Calculated properties

HSE06 predicts that Be on In's site next to Se on P's site in zinc-blende InP (space group F-43m) has a total spin moment for q = 0 of 0 μB.

HSE06 gives Mn on Ga's site next to P on N's site in wurtzite GaN (space group P63mc) a total spin moment for q = +2 of 2 μB, a total spin moment for q = +1 of 3 μB, a total spin moment for q = 0 of 4 μB and a total spin moment for q = -1 of 5 μB.